m-ZrO2, F-La pair (F_O–La_Zr), charge +1, spin 1/2, on the O site with 3 Zr at a mean 2.09 Å, about C1 symmetry, nucleus: Zr with 7 O at 2.02 to 2.37 Å, 2.12 Å from the atom with the most spin
functional: PBEsol on HSE06 geometries
remark: a lower, rearranged state exists; the isotropic part is numerically unsure by about 3 MHz; the isotropic part lacks core polarization
⁹¹Zr Fermi contact term A_iso: 9.74 MHz

ordered Hf0.5Zr0.5O2 (Pc, monoclinic), Sr-vacancy pair (Sr_Hf–v_O), polar orthorhombic phase, Hf and Zr in alternate (001) planes, charge +1, spin 1/2, on the O site with 2 Hf and 1 Zr at a mean 2.11 Å, about C1 symmetry, nucleus: Zr with 7 O at 2.06 to 2.29 Å, 2.09 Å from the atom with the most spin
functional: DD-PBE0 on HSE06 geometries
remark: this charge is never the stable one; the isotropic part is numerically unsure by about 3 MHz; the isotropic part lacks core polarization
⁹¹Zr Fermi contact term A_iso: 12.1 MHz

zircon-type ZrSiO4, F-La pair (F_O–La_Zr), charge +1, spin 1/2, about C1 symmetry, nucleus: Zr with 8 O at 2.05 to 2.31 Å, 2.11 Å from the atom with the most spin
functional: DD-PBE0 on HSE06 geometries
remark: the defect's images may have set the spin's place; the isotropic part is numerically unsure by about 3 MHz; the isotropic part lacks core polarization
⁹¹Zr Fermi contact term A_iso: 11.2 MHz

α-Al2O3 (R-3c, rhombohedral), Cl-Zr pair (Cl_O–Zr_Al), charge +1, spin 1/2, about C1 symmetry, nucleus: Zr with 5 O at 2.01 to 2.27 Å and 1 Cl at 2.39 Å, part of the defect and with the most spin
functional: r2SCAN on HSE06 geometries
remark: hardly checked against measurements for such a metal; much of the isotropic part may be the PAW potential's error; the isotropic part is numerically unsure by about 3 MHz; the orbital term is left out, and may be large; the isotropic part lacks core polarization; in a test radical the isotropic part was over 25% off the all-electron value
⁹¹Zr Fermi contact term A_iso: 119 MHz

hexagonal La2O3 (P-3m1), Al on La's site next to Zr on La's site, charge 0, spin 1/2, about Cs symmetry, nucleus: Zr with 5 O at 2.05 to 2.34 Å and 1 Al at 3.12 Å, part of the defect and with the most spin
functional: DD-PBE0 on HSE06 geometries
remark: hardly checked against measurements for such a metal; this charge is never the stable one; much of the isotropic part may be the PAW potential's error; the isotropic part is numerically unsure by about 3 MHz; the orbital term is left out, and may be large; the isotropic part lacks core polarization
⁹¹Zr Fermi contact term A_iso: -144 MHz

w-AlN, Be-Zr pair (Be_Al–Zr_Al), charge +1, spin 1/2, about C1 symmetry, nucleus: Zr with 5 N at 2.02 to 2.90 Å, part of the defect, 3.79 Å from the atom with the most spin
functional: HSE
remark: the isotropic part is numerically unsure by about 3 MHz; the isotropic part lacks core polarization
⁹¹Zr Fermi contact term A_iso: 0.30 MHz